First-principles data

compound; system; theory; remark; electron Schottky barrier height with polarization pointing away from the interface [eV]; electron Schottky barrier height with polarization pointing toward the interface [eV]; hole injection barrier at the electrode from which the polarization points away [eV]; p-type SBH (polarization into the interface) [eV]
short-circuited RuO₂(100)/Pca2_1-Hf₀.₅Zr₀.₅O₂(001)/RuO₂(100) heterostructure with each electrode terminated by its O plane; 8 cation planes thick, ordered alloy, rutile RuO2 strained to fit the film, abrupt single-domain model, polarization counted from cubic fluorite, with 1/2 H added for each outermost cation at its top interface, polarized away from the top interface; TASK on r2SCAN+rVV10 geometries; "the same calculation in HSE06 missed its lab check; sensitive to spin"; 3.64; 2.42; 1.68; 2.90
short-circuited Pt(001)/PbTiO₃(001)/Pt(001) capacitor with a tetragonal P4mm film; 17 cation planes thick, ending in PbO, fcc Pt strained to fit the film, abrupt single-domain model, with Ba in place of all the outermost cations at its top interface, polarized away from the top interface; r2SCAN+rVV10; the same calculation in HSE06 missed its lab check; 1.56; 0.94; 0.47; 1.09
ferroelectric Pca2_1 ZrO₂(001) film sandwiched between W(110) electrodes under short-circuit conditions; 8 cation planes thick, bcc W strained to fit the film, abrupt single-domain model, polarization counted from cubic fluorite, with 1/2 H added for each outermost cation at its top interface, polarized toward the top interface; PBEsol with a finer k-mesh on r2SCAN+rVV10 geometries; the same calculation in HSE06 missed its lab check; 1.30; 1.46; 2.55; 2.39
slab of hexagonal wurtzite ZnO(0001) in contact on both sides with the (0001) surface of short-circuited hafnium electrodes; 8 cation planes thick, hcp Hf strained to fit the film, single domain; PBEsol on r2SCAN+rVV10 geometries; "the same calculation in HSE06 missed its lab check; an interface reacted; sensitive to the k-mesh; a band edge is near the Fermi level in r2SCAN+rVV10, so carriers may spill into the film"; -0.47; -0.25; 1.17; 0.96
ferroelectric Pca2_1 ZrO₂(001) film sandwiched between Re(0001) electrodes under short-circuit conditions; 8 cation planes thick, hcp Re strained to fit the film, abrupt single-domain model, polarization counted from cubic fluorite; TASK on r2SCAN+rVV10 geometries; "the same calculation in HSE06 missed its lab check; the electrode is strained by up to 6.0%"; 1.68; 2.66; 3.47; 2.48
ferroelectric Pca2_1 HfO₂(111) film sandwiched between Ru(0001) electrodes under short-circuit conditions; 6 cation planes thick, hcp Ru strained to fit the film, abrupt single-domain model, polarization counted from cubic fluorite, with 1/2 O removed for each outermost cation at its top interface, polarized toward the top interface; PBEsol on r2SCAN+rVV10 geometries; the same calculation in HSE06 missed its lab check; 1.73; 1.58; 2.61; 2.77
shorted capacitor of tetragonal (P4mm) BaTiO₃ (001) on SrO-ended SrRuO₃(001) and under Ag(001); 17 cation planes thick, ending in TiO2, cubic perovskite SrRuO3 and fcc Ag strained to fit the film, abrupt single-domain model, polarized away from the top interface; LDA on r2SCAN+rVV10 geometries; "the same calculation in HSE06 missed its lab check; sensitive to spin; carriers spilled into the film in r2SCAN+rVV10, so barriers and fields reflect a pinned band edge, not the interface"; -0.08; 0.00; 1.86; 1.78
Pca21 HfO₂(001) capacitor with VO₂-terminated SrVO₃(001) electrodes under short-circuit boundary conditions; 8 cation planes thick, cubic perovskite SrVO3 strained to fit the film, abrupt single-domain model, polarization counted from cubic fluorite; self-consistent HSE06 on r2SCAN+rVV10 geometries; "the same calculation in HSE06 missed its lab check; the electrode is strained by up to 7.2%; an electrode reconstructed; sensitive to spin; a hybrid is unreliable in the metal"; 2.87; 3.69; 3.31; 2.48
a shorted capacitor of tetragonal (P4mm) PbTiO3 (001) between Co-ended CoAl(001) electrodes; 16 cation planes thick, ending in TiO2 below and PbO above, CsCl-type CoAl strained to fit the film, abrupt single-domain model, polarized toward the top interface; LDA on r2SCAN+rVV10 geometries; "the same calculation in HSE06 missed its lab check; carriers spilled into the film in r2SCAN+rVV10, so barriers and fields reflect a pinned band edge, not the interface"; 0.63; -0.21; 0.96; 1.80
a shorted capacitor of polar (Pca21) HfO2 (001) between N-ended HfN(111) electrodes; 8 cation planes thick, rock-salt HfN strained to fit the film, abrupt single-domain model, polarization counted from cubic fluorite; LDA on r2SCAN+rVV10 geometries; "the same calculation in HSE06 missed its lab check; the electrode is strained by up to 5.8%; an electrode reconstructed"; 2.05; 2.35; 2.32; 2.02
a shorted capacitor of wurtzite Al0.67Sc0.33N (0001) between Ti-ended TiN(111) electrodes; 8 cation planes thick, ordered alloy with zigzag chains of the rarer cation, rock-salt TiN strained to fit the film, single domain, with 1/3 F added for each outermost cation at its top interface, polarized away from the top interface; HSE06 band edges on the r2SCAN+rVV10 line-up; "this method missed its lab check; the electrode is strained by up to 5.6%; an interface reacted; a band edge is near the Fermi level in r2SCAN+rVV10, so carriers may spill into the film"; 0.64; 2.13; 3.57; 2.08
short-circuited Au(001)/PbTiO₃(001)/Au(001) capacitor with a tetragonal P4mm film; 16 cation planes thick, ending in TiO2 below and PbO above, fcc Au strained to fit the film, abrupt single-domain model, polarized toward the top interface, reached by spontaneous reversal from the opposite polarity; PBEsol on r2SCAN+rVV10 geometries; "the same calculation in HSE06 missed its lab check; the electrode is strained by up to 5.7%"; 1.00; 0.35; 0.65; 1.29